MeSH adsorbed on amorphous Si3N4 with 4.3 NH2 and 4.3 NH per nm² (coverage 0.86 per nm², intact) was studied in r2SCAN+rVV10 (remark: one small patch, and a learned potential made the glass; the surface is metastable, as it has a lower form), where its Bader charge on the adsorbate (net, positive for electron loss) equals -0.04 e and its ΔE_vac on adsorption equals 0.19 eV.

Within rev-vdW-DF2, the N(CH3)2 adsorbate on a tetragonal MoSi2(112) slab with Si termination and a pre-existing Si adlayer of 14.5 atoms/nm² (slab cell with a surface area of 1.24 nm²) (remark: the layer is metastable) is found to have a Bader charge on the adsorbate (net) of -0.71 e, a work function change upon adsorption, ΔΦ of -0.47 eV and a largest harmonic frequency of the adsorbed species of 3001 cm-1.

atomic F adsorbed on fluorinated rutile SnO2(110), with 4.7 terminal F and 4.7 bridging F per nm² (areal density of adsorbates: 0.78 nm⁻²) was studied in r2SCAN+rVV10, where its Bader charge on the adsorbate (net, positive for electron loss) equals -0.47 e, its ΔE_vac on adsorption equals 0.05 eV and its size of the Hirshfeld-partitioned spin moment on the adsorbed species equals 0.38 μB.

Within rev-vdW-DF2, NH2N/Ru(10-15) is found to have a Bader charge on the adsorbate (net) of -0.62 e, a Δφ on adsorption at 1.35 nm² per adsorbate of -0.35 eV and a largest harmonic frequency of the adsorbed species of 3362 cm-1.

Within rev-vdW-DF2, IrHF5 on Al/Ir-terminated IrAl(110) (remark: some starts fell apart, so it may be short-lived) is found to have a Bader charge on the adsorbate (net) of -2.43 e, a Δφ on adsorption at 1.02 nm² per adsorbate of 1.42 eV and a largest harmonic frequency of the adsorbed species of 1977 cm-1.

Within rev-vdW-DF2, CH3CCC on Co/Si-terminated CoSi2(110) is found to have a Bader charge on the adsorbate (net) of -1.60 e, a Δφ on adsorption at 1.21 nm² per adsorbate of -0.24 eV and a largest harmonic frequency of the adsorbed species of 3018 cm-1.

Within r2SCAN+rVV10, MgCp2 adsorbed on bare Cu(111) (coverage 1.14 per nm², intact) (remark: partly dissociated, with a bond stretched by over 18%; at best metastable, as a reacted form is lower in r2SCAN+rVV10) is found to have a Bader charge on the adsorbate (net, positive for electron loss) of 0.35 e and an adsorption-induced work function change of -0.77 eV.

Within rev-vdW-DF2, SiCl2F on the Si-terminated C49-TiSi2(021) surface (a < c < b) is found to have a Bader charge on the adsorbate (net) of -0.32 e, a Δφ on adsorption at 1.36 nm² per adsorbate of 0.13 eV and a largest harmonic frequency of the adsorbed species of 804 cm-1.

Within r2SCAN+rVV10, CHF3 on the bare titanium (0001) surface (molecular adsorption, coverage 0.84 nm⁻²) (remark: the slab's magnetism is unchecked; the slab's magnetism is probably much exaggerated; some Bader basins are ill defined) is found to have a Bader charge on the adsorbate (net, positive for electron loss) of -0.08 e.

Rh(acac)(CO)2 adsorbed on Rh(111) precovered with 5.1 H per nm² (1.57 nm² cell, acac: acetylacetonate) was studied in rev-vdW-DF2, where its Bader charge on the adsorbate (net) equals -0.25 e, its work function change upon adsorption, ΔΦ equals -0.46 eV and its largest harmonic frequency of the adsorbed species equals 3043 cm-1.

CH3NCH adsorbed on N-terminated ε-TaN(10-11) was studied in rev-vdW-DF2, where its Bader charge on the adsorbate (net) equals -1.13 e, its Δφ on adsorption at 1.12 nm² per adsorbate equals -0.42 eV and its largest harmonic frequency of the adsorbed species equals 3032 cm-1.

MeNH2 adsorbed on bare Si(100), with buckled dimers (p(2×2)) (molecular adsorption, coverage 0.85 nm⁻²) was studied in r2SCAN+rVV10, where its Bader charge on the adsorbate (net, positive for electron loss) equals -0.01 e and its ΔE_vac on adsorption equals -0.93 eV.